Q: What does r2SCAN shifted to the HSE06 gap give for calcium gallate (CaGa$_{2}$O$_{4}$) in Pbcm, #57?
A: The refractive index at long wavelengths is 1.86, the electronic permittivity is 3.46, the refractive index at 589 nm is 1.89, the birefringence at long wavelengths is 0.066, the birefringence at 589 nm is 0.067 and the Abbe number is 38.
When CaGa2O4 (phase not stated) is measured, the refractive index is 1.778 (at 589 nm, greatest principal value).

Q: What does r2SCAN give for MgPt$_{4}$Ga$_{2}$Al in R-3m, #166?
A: The electrons per atom (filled shells, Al 3p) is 2.1 and the band centre from the Fermi level (filled shells, Al 3p) is -5.29 eV.